First-principles data

1. (101) surface of α-cristobalite SiO2 with 4.9 Q³ silanols/nm², loss peak (mostly the O-H stretch of OH bonded to Hf) in the infrared difference spectrum (after less before, reacting groups only, field normal to the surface, 20 cm-1 line width) of the step O-HfCl2(OH)* + H2O → O-HfCl(OH)2* + HCl (earlier: HfCl4 binds at O-H and loses Cl as HCl, then H2O replaces the grafted group's Cl with OH, releasing HCl), 1.6 nm² cell: r²SCAN+rVV10 (remark: such values missed their lab check in r2SCAN+rVV10; the product may have lower forms) harmonic wavenumber 3799 cm-1
2. uncovered Au(111) surface, reaction SiH2Cl2 → SiH2Cl* + Cl* (dissociative adsorption), 1.16 nm² cell: r²SCAN+rVV10 zero-point correction to the activation barrier (from the adsorbed state) -0.08 eV, zero-point correction to the transition-state energy (relative to the separated reactants) -0.08 eV, zero-point correction to the adsorption energy before reaction 0.00 eV, zero-point correction to the reaction energy (from the separated reactants to the product) -0.02 eV
3. amorphous-phase In2O3, H atom (neighbours In at 1.72 Å (which has 5 O); nearest O at 2.53 and 2.72 Å) at interstitial H (charge -1; as H on metal; nearest metals In at 1.7 Å, In at 3.1 Å, In at 3.1 Å, In at 3.2 Å and In at 3.5 Å): r²SCAN (remark: such values missed their lab check, which had only other elements; a learned potential made the glass; usually not the lowest form at this charge; includes a lasting rearrangement of the glass) quadrupole coupling C_Q of ²H 0.058 MHz, field-gradient asymmetry η 0.07
4. monoclinic HfO2 [P21/c], Y on Hf's site next to interstitial Cu, charge +1, spin 1/2, about C1 symmetry: HSE06 net spin on all the Cu atoms 0.64 electrons, net spin on all the Hf atoms -0.01 electrons, net spin on all the O atoms 0.38 electrons, net spin on all the Y atoms 0.00 electrons
5. strontium and titanium co-doped zinc blende GaN, 25 at.% Sr and 25 at.% Ti on the cation sublattice, stress-free, one quasi-random Ga24Sr12Ti12N48 cell: r²SCAN+rVV10 effective coordination number of N 3.0, mean bond length of N 1.959 Å
6. TiN(001)/m-HfO2(010)/TiN(001) stack with 7.5 extra O atoms per nm², added O atom (bonded to 6 Ti at 2.15 to 2.48 Å; 4.4 Å into the electrode from the electrode's outer plane) at O on N's site (4.4 Å into the electrode from the electrode's outer plane) in a stack: PBEsol ΔSCF on r²SCAN geometries (remark: atoms' shifts narrowly missed their lab check; one small model of the interface) core-level O 1s binding energy (from the Fermi level, calibrated to one measured line) 530.90 eV
7. amorphous 2:1:3 indium-gallium-zinc oxide, O atom (neighbours Zn at 2.00 Å (which has 4 O), In at 2.12 Å (5 O), In at 2.20 Å (4 O), Zn at 2.27 Å (5 O); 2.88 Å from the defect) at an O vacancy (charge 0; the missing O was bonded to 3 In and 1 Zn; nearest metals Zn at 1.9 Å, In at 1.9 Å, In at 2.1 Å, In at 2.3 Å and Ga at 3.3 Å), 1 eV broadening, energy scale calibrated to ZnO's measured peak: r²SCAN with half a core hole (remark: such values missed their lab check; a learned potential made the glass) peak energy of the O K-edge absorption (5th of 5 peaks) 545.7 eV
8. Cl-terminated Si(111) (one Cl per top-layer Si atom), surface Si atom (bonded to Si, and to 3 O of the adsorbate; 1.7 Å below the adsorbate-free surface's top heavy atom) beside reacted RuO4 (split into ClO2Ru (with Cl from the slab, on Si) and 2 × O (on Si)), coverage 0.87 per nm²: r²SCAN on r²SCAN+rVV10 geometries (remark: other products may be lower) Bader charge of Si (ground state) 2.36 e, Bader charge of Si (with the core hole, counting its charge) 2.13 e
9. F-terminated β-Ga2O3(010) (11.6 F/nm²), ligand transfer F* + SiH2Cl2 → Cl* + SiH2FCl, which hands Cl to a top Ga atom (originally bonded to 3 F and 2 O), 1.37 nm² cell: rev-vdW-DF2//r²SCAN+rVV10 (remark: not checked against measurements; the ligand ends on another atom; the surface is metastable, as it has a lower form) reaction energy (from the separated reactants to the separated products) -0.75 eV, desorption energy of the gaseous product 0.01 eV
10. product complex of the gas-phase protolysis Co(acac)2 + HI → Co(acac)I + Hacac, quartet; Hacac: acetylacetone (enol), acac: acetylacetonate: r²SCAN-D4//ωB97X-D3(BJ) (remark: not checked against measurements) enthalpy at 298 K relative to the separated reactants -70.8 kJ/mol
11. Pd monomer at an A step (square microfacet) on Rh(111): RPBE (remark: the same calculation in r2SCAN+rVV10 missed its lab check on metal adatoms) adsorption energy at the step's foot, from the free atom (negative if bound) -3.371 eV
12. β-Si3N4(10-10) with 4.5 NH2 and 4.5 NH per nm², after Br-for-NH2 exchange at 0.8 per nm², 1.32 nm² cell: HSE06//r²SCAN+rVV10 shift of the vacuum level from the unmodified surface (against the potential deep in the slab) 0.40 eV
13. O/Ru(0001) at θ = 1/4 ML, hcp hollow sites, (2×2), band of the antisymmetric N-C stretch of CH3 bonded to N (mixed with the rock of CH3 bonded to N; the higher in wavenumber of 2 such; 2 modes per cell) at the reacting site after the step Hf(NMe2)4 → Hf(NMe2)3* + NMe2*, 1.0 nm² cell: rev-vdW-DF2 (remark: the product may have lower forms) mean length of the stretching bonds 1.455 Å
14. gaseous SiHClI2, name: chlorodiiodosilane: G0W0@ωB97X-D3(BJ)//ωB97X-D3(BJ) (remark: not checked against measurements) binding energy of occupied level 9 (counted from the highest, with levels of like energy grouped) 21.4 eV, binding energy of occupied level 10 (counted from the highest, with levels of like energy grouped) 22.2 eV, binding energy of occupied level 11 (counted from the highest, with levels of like energy grouped) 25.9 eV
15. bare monoclinic ZrO2(-111), P atom (bonded to 3 H, and to Zr of the surface) of intact adsorbed PH3, coverage 0.75 per nm²: r²SCAN ΔSCF on r²SCAN+rVV10 geometries (remark: not checked against measurements) core-level P 2p3/2 binding-energy shift (relative to P bonded to 3 H in gaseous PH3) -0.53 eV, initial-state part of the P 2p3/2 shift (relative to P bonded to 3 H in gaseous PH3) 1.04 eV, final-state (screening) part of the P 2p3/2 shift (relative to P bonded to 3 H in gaseous PH3) -1.57 eV
16. amorphous 5:1:6 indium-gallium-zinc oxide, O atom (bonded to 1 In and 3 Zn; 3.49 Å from the defect) (the higher in coupling of 2 such) at an O vacancy with one H 3.7 Å away (charge -1; as H on metal; the missing O was bonded to 2 In and 2 Zn; the metals nearest to the vacant site are Zn at 1.8 Å, In at 2.0 Å, Zn at 2.3 Å, In at 2.7 Å and In at 3.4 Å): HSE06 on r²SCAN geometries (remark: such values missed their lab check; a learned potential made the glass; it may ionize in a larger cell; metals trap two of the electrons, and in HSE06 such forms are almost never as stable as charge +1) quadrupole coupling C_Q of ¹⁷O 3.18 MHz
17. hydroxyl-covered (0001) face of alpha-Al2O3 bearing 15.3 bridged OH groups per square nanometre, C atom (in a molecule with no bond to the surface; bonded to N and 2 C; C-N 1.37 Å, C-C 1.40 to 1.41 Å) of intact adsorbed benzotriazole, coverage 0.73 per nm²: r²SCAN+rVV10 height above the adsorbate-free surface's top heavy atom 3.1 Å
18. zinc-blende BP [F-43m], K on B's site, with the pure elements as reservoirs: r²SCAN with HSE06 band edges (remark: not converged with the cell's size; not checked against measurements) formation energy with Fermi level in mid gap 9.28 eV, most stable charge with Fermi level in mid gap 0.00 e
19. zero-bias MIM junction of FE HfO2(001) (Pca2_1) with Mo(110) on both sides, 8 cation planes thick, bcc Mo strained to fit the film, abrupt single-domain model, polarization counted from cubic fluorite, with 1/2 O removed and 1/2 N added for each outermost cation at its top interface, polarized toward the top interface: r²SCAN+rVV10 (remark: not checked against measurements) out-of-plane polarization in the film's middle as a share of the bulk's 95 %
20. ordered AlSb0.75As0.25 [P-43m], F incorporated on the As sublattice, an ordered alloy, with the pure elements as reservoirs: HSE06 (remark: not checked against measurements) formation energy with Fermi level in mid gap -0.89 eV, most stable charge with Fermi level in mid gap 0.00 e, formation energy with Fermi level at valence band top (charge +2) -1.82 eV, formation energy with Fermi level at valence band top (charge 0) -0.89 eV, formation energy with Fermi level at valence band top (charge -2) 1.51 eV
21. WSi2 [I4/mmm], Zr migration by the vacancy mechanism, on W's site, paired with a vacancy of W: RPBE on r²SCAN geometries (remark: the same calculation in r2SCAN missed its lab check; may not be converged with the cell's size; an upper bound) activation energy of diffusion at a fixed vacancy concentration 6.38 eV
22. monocation [Pd(C2HO4)(H2O)3]⁺ in water solution, square planar, singlet, ligand bound by 1 carboxyl O, protonated at carboxyl O; ligand, in any protonation state: oxalate: B3LYP-D4/C-PCM with no outer waters bond length from Pd to the ligand's carboxyl O 2.001 Å, shortest bond length from Pd to water 2.035 Å, longest bond length from Pd to water 2.060 Å
23. a-ZrO2-coated a-SiO2, O atom (bonded to 1 Si at 1.61 Å and 1 Zr at 1.94 Å with an angle of 136°; 2.8 Å from the defect's centre; 0.4 Å into the amorphous SiO2 from the interface) at an O vacancy (charge 0; 0.3 Å into the amorphous ZrO2 from the interface) in a stack: r²SCAN ΔSCF on HSE06 geometries (remark: atoms' shifts narrowly missed their lab check; one small model of the interface) core-level O 1s binding-energy shift (relative to the same atom without the defect) -0.15 eV
24. vitreous Si2N2O, reaction Si-O + H2S → Si-SH + H-O of one molecule with one Si-O bond, at one 1.64 Å bond picked as typical, with the attacked Si bonded to 1 O and 3 N, and the leaving O to 2 Si at an angle of 133° to the bond: rev-vdW-DF2 on r²SCAN+rVV10 geometries (remark: barely checked against measurements; a learned potential made the glass; other bonds change too; probably about 0.2 eV too low, to judge by coupled cluster on molecules; includes the molecule's move from another atom, where it may react more easily; the attacked bond doesn't fully break) activation barrier (from the molecule's lowest state beside the bond) 2.10 eV
25. amorphous gallium-zinc oxide (2:1 Ga:Zn), Ga atom (neighbours O at 1.85, 1.94, 1.95, 1.96 and 1.98 Å; nearest metal Ga at 3.09 Å; 4.43 Å from the defect) at an O vacancy (charge +1; the missing O was bonded to 2 Ga and 1 Zn; nearest metals Ga at 1.7 Å, Zn at 2.3 Å, Ga at 3.1 Å, Ga at 3.3 Å and Ga at 3.4 Å): HSE06 on r²SCAN geometries (remark: not checked against measurements; a learned potential made the glass; it may ionize in a larger cell; this method's Ga and In couplings were 30 to 70% too small in two measured radicals; the isotropic part lacks core polarization; this form is never the stable one in HSE06) isotropic ⁶⁹Ga hyperfine coupling 43.1 MHz, principal ⁶⁹Ga hyperfine value (smallest in size) 42.3 MHz, principal ⁶⁹Ga hyperfine value (middle in size) 42.8 MHz, principal ⁶⁹Ga hyperfine value (largest in size) 44.1 MHz
26. amorphous In-Ga oxide (In:Ga = 1:1), Ga atom (bonded to 5 O; 2.50 Å from the defect) at interstitial H (charge +1; as a hydroxyl; nearest metals In at 2.4 Å, Ga at 2.4 Å, Ga at 2.5 Å, In at 2.6 Å and In at 3.8 Å): HSE06 on r²SCAN geometries (remark: such values missed their lab check; a learned potential made the glass) quadrupole coupling C_Q of ⁷¹Ga 12.0 MHz
27. aqueous oxidation of the Si-H bond of SiH2(SiH3)-H (a cluster model of silicon) by H2O2 with F⁻, 3 further explicit waters, etchant at 1 mol/L, its parts already together, multistep oxidation: PBE0-D3(BJ)/SMD//B3LYP-D4 (remark: this method missed its lab check) Gibbs energy barrier at 25 °C (largest rise from the reactants or any minimum reached first) 110.3 kJ/mol, log10 of the Eyring rate per bond in s⁻¹ (25 °C, 1 mol/L of preassociated etchant) -6.5
28. reaction Al(CH3CH(CH2)CH3)3* → Al(CH3CH(CH2)CH3)2* + CH3CH(CH2)CH3* on Al/Ni-terminated NiAl(110) precovered with 1.2 iPr-dad per nm², 1.64 nm² cell, iPr-dad: 1,4-diisopropyl-1,4-diazabutadiene: harmonic transition-state theory on RPBE//rev-vdW-DF2 (remark: may be too fast, as any rise to the separated fragments isn't counted; the reactant is unbound in this method, so this means little) log10 of the forward rate constant in s⁻¹ (200 °C) -2.0, log10 of the forward rate constant in s⁻¹ (300 °C) 0.2, log10 of the forward rate constant in s⁻¹ (400 °C) 1.8
29. bare Ge(100), with buckled dimers (p(2×2)), band of the Mo-Ge stretch of Ge bonded to three Ge and Mo (mixed with the motion of the slab's own bonds; one mode per cell) at the reacting site after the step MoO2Cl* → MoO2* + Cl* (earlier: MoO2Cl2 dissociates at its bond to Cl), 1.3 nm² cell: r²SCAN+rVV10 (remark: the product may have lower forms) mean length of the stretching bonds 2.431 Å, Cartesian force constant between the bond's two atoms (along the bond) 11.2 eV/Å², share of the named motion in the band 56 %
30. the gas-phase ligand exchange RuF5 + TiCl4 → RuClF4 + TiCl3F: ωB97X-D3(BJ) reaction entropy at 298 K and 1 bar 9.6 J/(mol K), zero-point contribution to the reaction enthalpy 0.1 kJ/mol
31. GaAs, Os incorporated on the Ga sublattice, charge 0, spin 1/2, about C3v symmetry, nucleus: As with 1 Os at 2.38 Å and 3 Ga at 2.46 to 2.49 Å, 2.38 Å from the atom with the most spin, mean of 3 alike: DD-PBE0 on HSE06 geometries (remark: sensitive to the k-mesh) quadrupole coupling eQVzz/h of ⁷⁵As -22.0 MHz, net spin on the atom (in its Voronoi cell) 0.024 electrons
32. aqueous-phase Si–C scission by NH2O⁻ in the Si(OH)F2-CH2SiH3 cluster model of SiC or SiCO, 3 further explicit waters, etchant at 1 mol/L, associative path: ωB97M-V/C-PCM//B3LYP-D4 (remark: this method missed its lab check) Gibbs energy of the reactant complex relative to the separated reactants (25 °C) -43.8 kJ/mol, Gibbs energy of the first transition state relative to the separated reactants (2 Si-O bonds form and H transfer, 25 °C) 58.5 kJ/mol, Gibbs energy of the intermediate relative to the separated reactants (adduct, 25 °C) 1.7 kJ/mol, Gibbs energy of the second transition state relative to the separated reactants (Si-C breaks and H transfer, 25 °C) 65.7 kJ/mol, Gibbs energy of the product complex relative to the separated reactants (25 °C) -129.0 kJ/mol